Calculated properties

NbPd9Au2 (P4/mmm); r2SCAN; incompressibility 184 GPa
Ca2Au6Si3 (P-62m); r2SCAN; incompressibility 93 GPa